First-principles data

LAK + Boltzmann transport with a constant mean free path gives ScCuGe (P-62m) (r2SCAN structure) (remark: not checked against measurements) a transverse ordinary magnetoresistance Δρ/ρ$_0$ (three-axis mean, B × mean free path = 100 T·nm) of 1.1 %, a transverse ordinary magnetoresistance Δρ/ρ$_0$ (three-axis mean, B × mean free path = 1000 T·nm) of 59 %, a longitudinal Lorentz-force magnetoresistance Δρ/ρ$_0$ (three-axis mean, B × mean free path = 100 T nm) of 0.34 % and a longitudinal Lorentz-force magnetoresistance Δρ/ρ$_0$ (three-axis mean, B × mean free path = 1000 T nm) of 10 %.
LAK + Boltzmann transport with a constant mean free path gives Sn$_3$Zr$_5$ (P6$_3$/mcm) (crystal structure from r2SCAN) (remark: not checked against measurements) a transverse ordinary magnetoresistance Δρ/ρ$_0$ (three-axis mean, B × mean free path = 100 T·nm) of 1.8 %, a transverse ordinary magnetoresistance Δρ/ρ$_0$ (three-axis mean, B × mean free path = 1000 T·nm) of 44 %, a longitudinal Lorentz-force magnetoresistance Δρ/ρ$_0$ (three-axis mean, B × mean free path = 100 T nm) of 0.71 % and a longitudinal Lorentz-force magnetoresistance Δρ/ρ$_0$ (three-axis mean, B × mean free path = 1000 T nm) of 14 %.
PBEsol + Boltzmann transport with a constant mean free path predicts that Pd$_2$Mg (Pnma) (DFT-r2SCAN optimised structure, b$_0$ < a$_0$ < c$_0$) (remark: not checked against measurements) has a transverse ordinary magnetoresistance Δρ/ρ$_0$ (three-axis mean, B × mean free path = 100 T·nm) of 2.4 %, a transverse ordinary magnetoresistance Δρ/ρ$_0$ (three-axis mean, B × mean free path = 1000 T·nm) of 51 %, a longitudinal Lorentz-force magnetoresistance Δρ/ρ$_0$ (three-axis mean, B × mean free path = 100 T nm) of 0.99 % and a longitudinal Lorentz-force magnetoresistance Δρ/ρ$_0$ (three-axis mean, B × mean free path = 1000 T nm) of 14 %.
r2SCAN+SOC + Boltzmann transport with a constant mean free path gives Pt$_5$Ba (P6/mmm) (crystal structure from r2SCAN) (remark: not checked against measurements) a transverse ordinary magnetoresistance Δρ/ρ$_0$ (three-axis mean, B × mean free path = 100 T·nm) of 2.3 %, a transverse ordinary magnetoresistance Δρ/ρ$_0$ (three-axis mean, B × mean free path = 1000 T·nm) of 60 %, a longitudinal Lorentz-force magnetoresistance Δρ/ρ$_0$ (three-axis mean, B × mean free path = 100 T nm) of 0.73 % and a longitudinal Lorentz-force magnetoresistance Δρ/ρ$_0$ (three-axis mean, B × mean free path = 1000 T nm) of 11 %.
LAK + Boltzmann transport with a constant mean free path predicts that C15 ScIr2 (Fd-3m) (r2SCAN structure) (remark: not checked against measurements; the lattice has imaginary phonons at 295 K in one or more functionals) has a transverse ordinary magnetoresistance Δρ/ρ$_0$ (three-axis mean, B × mean free path = 100 T·nm) of 4.2 %, a transverse ordinary magnetoresistance Δρ/ρ$_0$ (three-axis mean, B × mean free path = 1000 T·nm) of 94 %, a longitudinal Lorentz-force magnetoresistance Δρ/ρ$_0$ (three-axis mean, B × mean free path = 100 T nm) of 1.3 % and a longitudinal Lorentz-force magnetoresistance Δρ/ρ$_0$ (three-axis mean, B × mean free path = 1000 T nm) of 17 %.
HSE06 + Boltzmann transport with a constant mean free path predicts that CoW$_2$B$_2$ (Immm) (r2SCAN-relaxed structure, a < b < c) (remark: not checked against measurements) has a transverse ordinary magnetoresistance Δρ/ρ$_0$ (three-axis mean, B × mean free path = 100 T·nm) of 1.1 %, a transverse ordinary magnetoresistance Δρ/ρ$_0$ (three-axis mean, B × mean free path = 1000 T·nm) of 36 %, a longitudinal Lorentz-force magnetoresistance Δρ/ρ$_0$ (three-axis mean, B × mean free path = 100 T nm) of 0.43 % and a longitudinal Lorentz-force magnetoresistance Δρ/ρ$_0$ (three-axis mean, B × mean free path = 1000 T nm) of 15 %.
PBEsol + Boltzmann transport with a constant mean free path gives Rh$_3$YSi$_2$ (Imma) (r2SCAN-optimized geometry with lattice parameters c < a < b) (remark: not checked against measurements) a transverse ordinary magnetoresistance Δρ/ρ$_0$ (three-axis mean, B × mean free path = 100 T·nm) of 2.2 %, a transverse ordinary magnetoresistance Δρ/ρ$_0$ (three-axis mean, B × mean free path = 1000 T·nm) of 69 %, a longitudinal Lorentz-force magnetoresistance Δρ/ρ$_0$ (three-axis mean, B × mean free path = 100 T nm) of 0.88 % and a longitudinal Lorentz-force magnetoresistance Δρ/ρ$_0$ (three-axis mean, B × mean free path = 1000 T nm) of 15 %.
r2SCAN + Boltzmann transport with a constant mean free path gives Ba3Cd2Sb4 (C2/m) (r2SCAN structure, axes b < c < a) (remark: not checked against measurements; without dispersion, so weakly bound layers or chains may lie too far apart; its Fermi surface is small, so slight doping could change this greatly) a transverse ordinary magnetoresistance Δρ/ρ$_0$ (three-axis mean, B × mean free path = 100 T·nm) of 7.0 %, a transverse ordinary magnetoresistance Δρ/ρ$_0$ (three-axis mean, B × mean free path = 1000 T·nm) of 170 %, a longitudinal Lorentz-force magnetoresistance Δρ/ρ$_0$ (three-axis mean, B × mean free path = 100 T nm) of 4.3 % and a longitudinal Lorentz-force magnetoresistance Δρ/ρ$_0$ (three-axis mean, B × mean free path = 1000 T nm) of 56 %.
r2SCAN + Boltzmann transport with a constant mean free path predicts that CaZnSn (P63/mmc) (r2SCAN structure) (remark: not checked against measurements) has a transverse ordinary magnetoresistance Δρ/ρ$_0$ (three-axis mean, B × mean free path = 100 T·nm) of 3.9 %, a transverse ordinary magnetoresistance Δρ/ρ$_0$ (three-axis mean, B × mean free path = 1000 T·nm) of 160 %, a longitudinal Lorentz-force magnetoresistance Δρ/ρ$_0$ (three-axis mean, B × mean free path = 100 T nm) of 0.67 % and a longitudinal Lorentz-force magnetoresistance Δρ/ρ$_0$ (three-axis mean, B × mean free path = 1000 T nm) of 9.6 %.
PBEsol + Boltzmann transport with a constant mean free path predicts that B2 CaCd (Pm-3m) (r2SCAN structure) (remark: not checked against measurements) has a transverse ordinary magnetoresistance Δρ/ρ$_0$ (three-axis mean, B × mean free path = 100 T·nm) of 1.7 %, a transverse ordinary magnetoresistance Δρ/ρ$_0$ (three-axis mean, B × mean free path = 1000 T·nm) of 30 %, a longitudinal Lorentz-force magnetoresistance Δρ/ρ$_0$ (three-axis mean, B × mean free path = 100 T nm) of 0.34 % and a longitudinal Lorentz-force magnetoresistance Δρ/ρ$_0$ (three-axis mean, B × mean free path = 1000 T nm) of 5.3 %.
r2SCAN+SOC + Boltzmann transport with a constant mean free path gives barium disilicide (P6/mmm) (crystal structure from r2SCAN) (remark: not checked against measurements; the lattice has imaginary phonons at 295 K in one or more functionals) a transverse ordinary magnetoresistance Δρ/ρ$_0$ (three-axis mean, B × mean free path = 100 T·nm) of 1.3 %, a transverse ordinary magnetoresistance Δρ/ρ$_0$ (three-axis mean, B × mean free path = 1000 T·nm) of 49 %, a longitudinal Lorentz-force magnetoresistance Δρ/ρ$_0$ (three-axis mean, B × mean free path = 100 T nm) of 0.90 % and a longitudinal Lorentz-force magnetoresistance Δρ/ρ$_0$ (three-axis mean, B × mean free path = 1000 T nm) of 31 %.
r2SCAN + Boltzmann transport with a constant mean free path gives Ta$_3$SnS$_6$ (P6$_3$/mcm) (crystal structure from r2SCAN) (remark: not checked against measurements) a transverse ordinary magnetoresistance Δρ/ρ$_0$ (three-axis mean, B × mean free path = 100 T·nm) of 2.4 %, a transverse ordinary magnetoresistance Δρ/ρ$_0$ (three-axis mean, B × mean free path = 1000 T·nm) of 53 %, a longitudinal Lorentz-force magnetoresistance Δρ/ρ$_0$ (three-axis mean, B × mean free path = 100 T nm) of 0.093 % and a longitudinal Lorentz-force magnetoresistance Δρ/ρ$_0$ (three-axis mean, B × mean free path = 1000 T nm) of 0.56 %.
HSE06 + Boltzmann transport with a constant mean free path predicts that InRh$_2$La$_2$ (P4/mbm) (crystal structure from r2SCAN) (remark: not checked against measurements) has a transverse ordinary magnetoresistance Δρ/ρ$_0$ (three-axis mean, B × mean free path = 100 T·nm) of 2.9 %, a transverse ordinary magnetoresistance Δρ/ρ$_0$ (three-axis mean, B × mean free path = 1000 T·nm) of 74 %, a longitudinal Lorentz-force magnetoresistance Δρ/ρ$_0$ (three-axis mean, B × mean free path = 100 T nm) of 1.1 % and a longitudinal Lorentz-force magnetoresistance Δρ/ρ$_0$ (three-axis mean, B × mean free path = 1000 T nm) of 20 %.
HSE06 + Boltzmann transport with a constant mean free path gives La2CuGe6 (Amm2) (r2SCAN structure, axes b < a < c) (remark: not checked against measurements) a transverse ordinary magnetoresistance Δρ/ρ$_0$ (three-axis mean, B × mean free path = 100 T·nm) of 3.7 %, a transverse ordinary magnetoresistance Δρ/ρ$_0$ (three-axis mean, B × mean free path = 1000 T·nm) of 94 %, a longitudinal Lorentz-force magnetoresistance Δρ/ρ$_0$ (three-axis mean, B × mean free path = 100 T nm) of 1.4 % and a longitudinal Lorentz-force magnetoresistance Δρ/ρ$_0$ (three-axis mean, B × mean free path = 1000 T nm) of 19 %.
PBEsol + Boltzmann transport with a constant mean free path predicts that NiZr$_5$Sb$_3$ (P6$_3$/mcm) (crystal structure from r2SCAN) (remark: not checked against measurements) has a transverse ordinary magnetoresistance Δρ/ρ$_0$ (three-axis mean, B × mean free path = 100 T·nm) of 3.1 %, a transverse ordinary magnetoresistance Δρ/ρ$_0$ (three-axis mean, B × mean free path = 1000 T·nm) of 83 %, a longitudinal Lorentz-force magnetoresistance Δρ/ρ$_0$ (three-axis mean, B × mean free path = 100 T nm) of 1.6 % and a longitudinal Lorentz-force magnetoresistance Δρ/ρ$_0$ (three-axis mean, B × mean free path = 1000 T nm) of 22 %.
PBEsol + Boltzmann transport with a constant mean free path predicts that La$_3$Ge$_3$Cl$_2$ (C2/m) (r²SCAN geometry, b < c < a setting) (remark: not checked against measurements; without dispersion, so weakly bound layers or chains may lie too far apart) has a transverse ordinary magnetoresistance Δρ/ρ$_0$ (three-axis mean, B × mean free path = 100 T·nm) of 2.7 %, a transverse ordinary magnetoresistance Δρ/ρ$_0$ (three-axis mean, B × mean free path = 1000 T·nm) of 57 %, a longitudinal Lorentz-force magnetoresistance Δρ/ρ$_0$ (three-axis mean, B × mean free path = 100 T nm) of 1.4 % and a longitudinal Lorentz-force magnetoresistance Δρ/ρ$_0$ (three-axis mean, B × mean free path = 1000 T nm) of 20 %.